compound & space group & case & method & remark & result \\
\hline
gas-phase dissociative ionization e⁻ + SnCl3(SMe) → SnCl2(SMe) + Cl⁺ + 2 e⁻ & - & - & CCSD(T)//ωB97X-D3(BJ) & not checked against measurements & thermochemical threshold energy at 0 K 16.51 eV \\
glassy TiSi$_2$O$_6$ & - & one He atom & transition-state theory on rev-vdW-DF2 on r2SCAN+rVV10 geometries & not checked against measurements; a learned potential made the glass; uncertain by an order of magnitude or more; a real film may be far more permeable & log10 of the permeability in mol/(m s Pa) (dilute gas, 25 °C, median over 5 cells) -18.9; log10 of the permeability in mol/(m s Pa) (dilute gas, 200 °C, median over 5 cells) -16.7; log10 of the permeability in mol/(m s Pa) (dilute gas, 400 °C, median over 5 cells) -15.6; log10 of the permeability in mol/(m s Pa) (dilute gas, 900 °C, median over 5 cells) -14.5 \\
dissociation of adsorbed Ni(PF$_3$)$_2$ into adsorbed Ni(PF$_3$) and PF$_3$ on the Al-terminated Ni$_2$Al$_3$(10$\bar{1}$1) surface & - & - & r2SCAN+rVV10//rev-vdW-DF2 & this method puts whole depositions too far uphill; an adsorbate has partly split & reaction energy (each species adsorbed separately) -0.04 eV \\
Mo(110), with half a layer of O in threefold hollows (2×1) & - & one impact of a neutral 25 eV Kr atom, incident along the normal, on a line that passes 0.97 Å from Mo 0.1 Å below the top and 1.70 Å from Mo at the top, slab at 0 K, at the moment of the greatest force on the projectile & r²SCAN & not checked against measurements; one trajectory, not a mean & potential energy (relative to the slab at rest and the projectile far away) 12.43 eV \\
restructured clean monoclinic ZrO$_2$(001) slab & - & recoil ejection of O from the surface, kick along the outward normal to the O atom, which has 3 O-Zr bonds to the surface and lies 1.62 Å below the highest atom, 1.07 nm² cell at 0 K, one trajectory after a recoil of 12.44 eV & r2SCAN molecular dynamics & - & gain in potential energy (at 4.45 fs) 0.77 eV; gain in potential energy (at 9.11 fs) 2.13 eV; gain in potential energy (at 13.29 fs) 3.67 eV; gain in potential energy (at 19.02 fs) 5.88 eV; gain in potential energy (at 25.66 fs) 7.02 eV; gain in potential energy (at 31.9 fs) 7.84 eV \\
Al(CH$_3$)$_2$Cl on Al-terminated θ-CuAl$_2$(001) at an hfac precoverage of 2.2 per nm² & - & 1.83 nm² cell, hfac: hexafluoroacetylacetonate & RPBE//rev-vdW-DF2 & the same calculation in rev-vdW-DF2 missed its lab check on clean surfaces; the layer rearranges into a lower form than its reference; the layer has a lower arrangement that the search missed; the search may have missed a lower arrangement of the layer; the clean surface's cell may differ in width; it binds differently on the clean surface & change in adsorption energy from the clean surface (positive if weaker) 1.23 eV \\
BSG oxide with a 4:15 B-to-Si atomic ratio (simulation cell Si$_{30}$B$_8$O$_{72}$) & - & reaction B-O + HCl → B-Cl + H-O of one molecule with one B-O bond, at one 1.37 Å bond picked for a low transition state, with the attacked B bonded to 3 O, and the leaving O to 1 B and 1 Si at an angle of 130° to the bond & PBE0-D3(BJ) on r2SCAN+rVV10 geometries & the glass is a bond-switching model; the attacked bond doesn't fully break & calculated gap of the cell at Γ (at the transition state) 7.20 eV; calculated gap of the cell at Γ (in the product) 7.45 eV \\
α-Al$_2$O$_3$ & - & Zr-for-Al substitution complexed with a Si-for-Al substitution, in its lowest form at each charge & r²SCAN & the pair may not be bound; not checked against measurements & lowest principal value of the elastic dipole (positive if it expands the crystal) (charge +2, Fermi level at the valence band top) 9.7 eV; middle principal value of the elastic dipole (positive if it expands the crystal) (charge +2, Fermi level at the valence band top) 9.8 eV; highest principal value of the elastic dipole (positive if it expands the crystal) (charge +2, Fermi level at the valence band top) 21.2 eV \\
AuAl$_2$ & #225 & W diffusion by exchange with a vacancy, on Al's site, paired with a vacancy of Al & RPBE on r2SCAN geometries & not checked against measurements; activation energies built on it missed their lab check & migration barrier (in all three dimensions) 2.22 eV; top of the highest hop in which the guest moves (above the lowest guest-vacancy pair) 2.23 eV \\
a Si vacancy near the interface of Al2O3 on Si(001) & - & 0.4 Å into the Si from interface 2, the lower (001) face of Si against Al2O3, at a site bonded to 2 O + 2 Si & TASK & one site in one model; includes a wider rearrangement of the stack; not converged with the cell's size; the same calculation in HSE06 missed its lab check & transition level above valence band of Si (0/-1) 0.26 eV; transition level above valence band of Si (-1/-2) 0.69 eV \\
4H-SiC & P63mc & S migration by the vacancy mechanism, path: the lowest for long-range travel within one plane, on Si's site, paired with a vacancy of Si, charge +1 & DD-r2SCAN & a rival form or path lies close; the supercell may bias an open shell's anisotropy; not checked against measurements & lowest principal value of the saddle's elastic dipole less the ground state's orientation average (positive if it expands the crystal) -1.1 eV; middle principal value of the saddle's elastic dipole less the ground state's orientation average (positive if it expands the crystal) 5.2 eV; highest principal value of the saddle's elastic dipole less the ground state's orientation average (positive if it expands the crystal) 31.3 eV \\
S_Se–V_Se complex with both defects in the same Se plane of free-standing monolayer 2H-WSe$_2$ & - & - & HSE & not checked against measurements & binding energy (positive if they attract) (between neutral defects) -0.01 eV \\
Ge(100)-(2×1), with one OH and one H on each dimer, and every OH on the same side of the row & - & surface Ge atom (bonded to 3 Ge, and to C of the adsorbate; 1.6 Å below the adsorbate-free surface's top heavy atom) beside reacted InMe3 (split into C2H6In (on O) and CH3 (on Ge)), coverage 0.78 per nm² & HSE06 ΔSCF on r2SCAN+rVV10 geometries & its lab check passed, but had no case like this; a 3p hole stands in for the 3d one; other products may be lower & core-level Ge 3d5/2 binding energy (from the vacuum level of the adsorbate-free surface, calibrated to one measured line) 34.10 eV; core-level Ge 3d5/2 binding-energy shift (relative to the substrate's own line) 0.15 eV \\
zinc-blende GeSi & F-43m & Fe on Si's site, ordered model, charge -2, 4 unpaired electrons, no free-carrier scattering, 1e20 defects/cm³ & r2SCAN + T-matrix and Boltzmann transport & this method missed its lab check on dopants that give free carriers; leaves out scattering by the defect's spin or reorientation; the real, disordered material conducts heat much less well & lattice thermal conductivity at 300 K (with only the defect's mass change) 108 W/(m K); lattice thermal conductivity at 300 K (with only the defect's force-constant change) 50.8 W/(m K) \\
bare hexagonal La2O3(0001) & - & ordered monolayer of the sulfonic acid C4H10O3S (R-SO3H → RSO3* + H*, R = butyl, H* on a surface anion), 2.99 molecules per nm², 2 per cell & BEEF-vdW on rev-vdW-DF2 geometries & this kind of calculation missed its lab check; such changes were mostly too negative; includes a rearrangement of the surface & change in work function on coating (the step in the vacuum level, with no band bending) -1.26 eV \\
Si(111), with one H on each top Si atom, after 7.8 exchanges per nm² of H for Br & - & one impact of a neutral 25 eV Ar atom, incident along the normal, aimed at a point 0.1 Å from the highest Si atom, on a line that passes 0.10 Å from Br 2.2 Å above the top and 0.10 Å from Si at the top, slab at 0 K, depths below the host's highest atom, negative above it & r2SCAN molecular dynamics & one trajectory, not a mean & gain in potential energy (at 48.1 fs) 3.76 eV; gain in potential energy (at 88.7 fs) 8.60 eV; gain in potential energy (at 465.4 fs) 9.31 eV \\
stack of 6 MoS$_2$ monolayers in AbA BcB CaC BcB CaC BcB order & - & sites lettered from the bottom, anions in capitals & DFT-LDA & not checked against measurements & mean electrostatic potential at layer 2's atoms minus layer 1's (from the bottom) -68.9 mV; mean electrostatic potential at layer 3's atoms minus layer 2's (from the bottom) -80.9 mV; mean electrostatic potential at layer 4's atoms minus layer 3's (from the bottom) 78.8 mV; mean electrostatic potential at layer 5's atoms minus layer 4's (from the bottom) -78.8 mV; mean electrostatic potential at layer 6's atoms minus layer 5's (from the bottom) 66.5 mV \\
the aqueous half-reaction [TiOCl(H2O)4]⁺ + e⁻ ⇌ [TiCl(OH)2(H2O)3] & - & - & r2SCAN-D4/SMD//B3LYP-D4 with no outer waters and a literature proton hydration energy & the same calculation in ωB97M-V/SMD missed its lab check; the method's mean absolute error on like measurements is 0.26 V & standard reduction potential vs SHE -0.63 V \\
2H-MoS2 (P63/mmc) with Fe on 4.17% of the Mo sites (7.7×10²⁰ cm⁻³) & - & bulk layered crystal, periodic array of neutral dopants, at the undoped r2SCAN+rVV10 lattice, site symmetry mm2, no spin-orbit coupling & TASK on r2SCAN+rVV10 geometries & not checked against measurements; another form is close in energy, and other methods may prefer it & share of the conduction band edge on Fe 6.7 %; spin splitting of the conduction band edge (minority minus majority) -0.076 eV \\
aqueous-phase oxidation of the silicon–germanium bond in SiH(GeH$_3$)$_2$-GeH$_3$ (a model cluster for SiGe) using H$_2$O$_2$ as the oxidant along with NH$_3$ & - & 3 further explicit waters, etchant at 1 mol/L, its parts already together, multistep oxidation & ωB97M-V/SMD//B3LYP-D4 & this method missed its lab check & Gibbs energy of the reactant complex relative to the separated reactants (25 °C) 27.4 kJ/mol; Gibbs energy of the first transition state relative to the separated reactants (Si-O forms, 25 °C) 63.4 kJ/mol; Gibbs energy of the intermediate relative to the separated reactants (adduct, 25 °C) 54.5 kJ/mol; Gibbs energy of the second transition state relative to the separated reactants (Ge-O forms, Si-Ge breaks and O-O breaks, 25 °C) 83.8 kJ/mol; Gibbs energy of the product complex relative to the separated reactants (25 °C) -379.0 kJ/mol \\
RuF5* on RuAl(100) (Al-terminated) with 11.2 F per nm² pre-adsorbed & - & slab cell with a surface area of 1.07 nm² & r2SCAN+rVV10//rev-vdW-DF2 & the same calculation in rev-vdW-DF2 missed its lab check on clean surfaces; the surface itself rearranges; the layer rearranges into a higher form than its reference, and a lower one may exist; it may split as it lands & change in adsorption energy from the clean surface (positive if weaker) 3.29 eV \\
polar Pca2₁ phase of Hf$_{0.5}$Zr$_{0.5}$O$_2$ with 3.12 cat.% Sr and compensating vacancies on 1.56% of O sites & - & (001) film at +3% biaxial strain, one quasi-random Zr16Hf15SrO63 cell, lowest unconstrained path found for polarization reversal in 32 formula units & HSE06 on r2SCAN+rVV10 geometries & - & calculated band gap (at the transition state) 5.07 eV \\
amorphous 1:1:2 indium-gallium-zinc oxide & - & In atom (bonded to 5 O; to 6 O without the defect; 2.41 Å from the defect) at an O vacancy (charge +2; the missing O was bonded to 4 In; nearest metals In at 2.3 Å, In at 2.4 Å, In at 2.4 Å, Zn at 2.8 Å and In at 3.3 Å) & LAK on r2SCAN geometries & such values missed their lab check, which had only other elements; a learned potential made the glass; includes a lasting rearrangement of the glass & quadrupole coupling C_Q of ¹¹⁵In -212 MHz \\
monoclinic HfO2 & P21/c & W on Hf's site next to interstitial H, charge -1, spin 1, about C1 symmetry, nucleus: O with 1 W at 2.01 Å and 2 Hf at 2.01 to 2.08 Å, 2.01 Å from the atom with the most spin & DD-PBE0 on HSE06 geometries & - & isotropic ¹⁷O hyperfine coupling a -0.75 MHz; axial ¹⁷O hyperfine coupling b (A∥ = a + 2b) 2.83 MHz; quadrupole coupling eQVzz/h of ¹⁷O -1.98 MHz; net spin on the atom (in its Voronoi cell) 0.093 electrons \\